Compound & Space group & Method & Resistivity times mean free path along worst axis [×10⁻¹⁶ Ω m²] \\
\hline
monoclinic Pt$_3$Ge$_2$Si$_2$ & C2/m, no. 12 & r2SCAN & 30.8 \\